First-principles data

Cs₃PdH₅ (P4/mbm) | r²SCAN | mean Bader atomic volume of cesium 39.2 Å³ | mean Bader atomic volume of palladium 28.4 Å³ | mean Bader atomic volume of hydrogen 12.6 Å³
CaAg₂Sn (Pmmn) | r²SCAN | C44 16.3 GPa | C55 32.4 GPa | C66 30.8 GPa
NbBe₃ (R-3m) | r²SCAN | reflectance at a wavelength of 450 nm 53 % | reflectance at a wavelength of 550 nm 52 % | reflectance at a wavelength of 633 nm 52 % | reflectance at a wavelength of 650 nm 53 %
CsSrYBr₆ (P-31c) | HSE06 | computed minimum vertical gap between the valence and conduction bands 5.93 eV | computed band gap including spin-orbit coupling 5.81 eV
NaLi₂AgS₂ (Ibam) | r²SCAN | computed minimum vertical gap between the valence and conduction bands 3.01 eV
Rb2MnSe2S (P-1) | r2SCAN+rVV10 | average Rb Bader charge 0.81 e | average Mn Bader charge 1.09 e | average Se Bader charge -0.90 e | average S Bader charge -0.92 e
PbNbF6 (C2/m) | r2SCAN shifted to the HSE06 gap | n∞ 1.55 | electronic dielectric constant 2.39 | index of refraction n for 589 nm light 1.60 | long-wavelength birefringence 0.019 | birefringence at 589 nm 0.046 | threshold energy for direct absorption of 1 per micrometer 2.32 eV
AgAuF₅ (C2/c) | HSE06 | computed minimum vertical gap between the valence and conduction bands 2.62 eV | computed band gap including spin-orbit coupling 2.50 eV
V₄Mo₃Sn (P4/mmm) | r²SCAN | unscreened intraband plasma energy 3.06 eV | unscreened plasma energy (minimum over polarisation directions) 2.75 eV | lowest plasmon energy 17.93 eV | αs (opaque sample) 38 % | daylight transmittance of a 10 nm film 15 % | spectral width of the hyperbolic regime 0.00 eV
AcIrSbO (P4/nmm) | r²SCAN | spectral width of the hyperbolic regime 0.39 eV | average interband ε₂ between 800 and 2500 nm 6.2
Ca₃Pd₂ (R-3) | r²SCAN | number of electrons in occupied 4d states per Pd atom 9.7 | mean energy of the filled palladium 4d states measured from the Fermi level -2.85 eV
Ag₁₄AlSi (Amm2) | r²SCAN | EFG tensor eigenvalue Vzz for Al 0.82 ×10²¹ V/m² | asymmetry parameter of the electric field gradient at Al 0.60 | modulus of the aluminum nuclear quadrupole coupling e²Qq/h 2.90 MHz | highest Al NQR frequency 0.820 MHz | EFG tensor eigenvalue Vzz for Si 0.65 ×10²¹ V/m² | asymmetry parameter of the electric field gradient at Si 0.46
ScPd7 (Fm-3m) | r²SCAN | computed band gap Eg 0.00 eV
WNi₂Rh (Pnma) | r²SCAN | unscreened plasma frequency 3.24 eV | rms band velocity at the Fermi level 2.80 ×10⁵ m/s | ρλ 14.5 ×10⁻¹⁶ Ω m² | smallest principal plasma frequency 2.55 eV | plasma frequency along the direction where it is highest 3.55 eV | ρ0λ along the best axis 11.8 ×10⁻¹⁶ Ω m²
Y₄Bi₃Te (I4/mmm) | r2SCAN+rVV10 | average volume per atom 30.6 Å^3/atom
BaSm₂CoO₅ (Immm) | r2SCAN+U | highest spin magnetic moment μ_spin in any atom-centred sphere with 4f moments left out 2.46 μB
In₂Pa₂S₅ (Cmce) | r2SCAN+rVV10 | local magnetic moment on Pa 0.77 μB
C₁₇H₁₃NO₅ (P-1) | r2SCAN+rVV10 | mean Bader atomic volume of carbon 9.5 Å³ | mean Bader atomic volume of hydrogen 5.6 Å³ | mean Bader atomic volume of oxygen 15.4 Å³ | mean Bader atomic volume of nitrogen 14.3 Å³
La₂MgPt₂ (P4/mbm) | r²SCAN | average interband ε₂ between 800 and 2500 nm 34
Rb₂CoF₅ (Pmmm) | r2SCAN+U | convex hull distance ΔE_hull 0.0 meV per atom | D_calc 3.61 g/cm^3
RbAg₂Br₃ (Cmcm) | r2SCAN+rVV10 shifted to the HSE06 gap | threshold energy for direct absorption of 1 per micrometer 3.27 eV | computed onset energy in excess of the band gap Eg 0.09 eV | threshold energy for direct absorption of 10 per micrometer 4.19 eV | linear absorption coefficient (direct transitions, 589 nm) 0.00 per μm | ideal solar cell efficiency η (thickness L = 0.5 μm, direct absorption) 2.3 %
Am₂GeMoO₈ (I-4) | r²SCAN | DOS effective mass md* of the conduction band 1.4 m_0 | Nc at 300 K 4.1e+19 per cm³ | E(next same-spin CB) − E(lowest CB) 0.32 eV | E_CBM(opposite spin) − E_CBM 0.92 eV | effective mass of a hole (m*h) 15 m_0 | valence band DOS mass 9.6 m_0
AuBi2Sb2 (C2/m) | r2SCAN+rVV10 | modulus of the antimony nuclear quadrupole coupling e²Qq/h 90.4 MHz | highest Sb NQR frequency 27.0 MHz
C14 Laves phase ZrRe₂ | r²SCAN | formation energy -0.41 eV per atom